Calculated properties

Compound  Space group  Theory  Calculated E$_{gap}$ [eV]
Rh$_{3}$Pb$_{2}$Sb  Cmcm  DFT (r2SCAN)  0.00
Mg$_{4}$RhAg$_{3}$  P4/mmm  r²SCAN+rVV10  0.00
KCuZrTe3  P21/m  r²SCAN+rVV10  0.09
BiScSe3  P21/m  r²SCAN+rVV10  1.16